DFT results

diamond cubic Si (Fd-3m), Zn on Si's site next to Zn on Si's site, charge 0, spin 1, about D3d symmetry, nucleus: Si with 3 Si at 2.34 to 2.36 Å and 1 Zn at 2.38 Å, with the most spin, mean of 6 alike / DD-PBE0 on HSE06 geometries (remark: the ground state is unsure; probably depends on the cell's size; the isotropic part lacks core polarization) / Fermi-contact hyperfine coupling a for silicon-29: -13.8 MHz / anisotropic ²⁹Si hyperfine constant b (A∥ = a + 2b): -6.86 MHz
4H-SiC (P6_3mc), complex of arsenic on the silicon site and a silicon vacancy, 4H polytype, charge -1, spin 1, on the quasi-cubic site of Si and the quasi-cubic site of Si, about C1 symmetry, nucleus: Si with 4 C at 1.84 to 1.90 Å, 1.84 Å from the atom with the most spin / HSE (remark: the isotropic part lacks core polarization) / Fermi-contact hyperfine coupling a for silicon-29: 14.8 MHz / anisotropic ²⁹Si hyperfine constant b (A∥ = a + 2b): -0.68 MHz
quartz (SiO2) (P3_221), lead on the silicon site, charge +1, spin 1/2, about C1 symmetry, nucleus: Si with 4 O at 1.58 to 1.70 Å, 1.7 Å from the atom with the most spin / DD-PBE0 on HSE06 geometries (remark: HSE06, which gave the structure, may spread the hole too far; the isotropic part lacks core polarization) / Fermi-contact hyperfine coupling a for silicon-29: 31.5 MHz / anisotropic ²⁹Si hyperfine constant b (A∥ = a + 2b): 0.74 MHz
sinoite (Si2N2O), nitrogen–silicon divacancy, charge +1, spin 1, about C1 symmetry, nucleus: Si with 1 O at 1.62 Å and 3 N at 1.72 to 1.74 Å, 1.72 Å from the atom with the most spin, mean of 2 alike / DD-PBE0 on HSE06 geometries (remark: the isotropic part lacks core polarization) / Fermi-contact hyperfine coupling a for silicon-29: 16.2 MHz / anisotropic ²⁹Si hyperfine constant b (A∥ = a + 2b): -0.29 MHz
zircon-type HfSiO4, oxygen divacancy, charge -3, spin 1/2, about C1 symmetry, nucleus: Si with 4 O at 1.59 to 1.64 Å, 3.21 Å from the atom with the most spin / PBEsol on HSE06 geometries (remark: the isotropic part lacks core polarization) / Fermi-contact hyperfine coupling a for silicon-29: -21.5 MHz / anisotropic ²⁹Si hyperfine constant b (A∥ = a + 2b): -1.30 MHz
β-Si3N4, titanium on the silicon site, charge -2, spin 1, about Cs symmetry, nucleus: Si with 4 N at 1.67 to 1.76 Å, 3.32 Å from the atom with the most spin, mean of 2 alike / DD-PBE0 on HSE06 geometries (remark: the isotropic part lacks core polarization) / Fermi-contact hyperfine coupling a for silicon-29: -14.6 MHz / anisotropic ²⁹Si hyperfine constant b (A∥ = a + 2b): -0.56 MHz